Calculated properties

## La2Co7PtSi2 (C2/m)
MACE-MPA-0 (machine-learned potential) results
volume per atom: 14.8 Å^3/atom

## La3Zn2Al (P4/mmm)
GGA-PBEsol results
volume per atom: 25.5 Å^3/atom

## Cs2GaH4Cl (P4/mmm)
HSE results
volume per atom: 27.5 Å^3/atom

## KNa2VO4 (I-42m)
PET-OMat-S+D3(BJ) (machine-learned potential) results
volume per atom: 15.1 Å^3/atom